| Formula | Space group | Functional | Volume [Å³ per atom] |
|---|---|---|---|
| Cd6SSeTe4 | P3 | DFT (LDA) | 30.5 |